Compound & System & Method & Remark & Energy of the transition state relative to the gas-phase reactant [eV] \\
\hline
reaction Ir(MeCp)(cod)* → Ir(cyclo[CCH2CH2CHCHCH2CH2CH])(MeCp)* + H* on Ir(211) precovered with 7.7 O per nm² & 1.82 nm² cell, cod: 1,5-cyclooctadiene & r2SCAN+rVV10//rev-vdW-DF2 & the same calculation in rev-vdW-DF2 missed its lab check on clean surfaces' barriers & -1.39 \\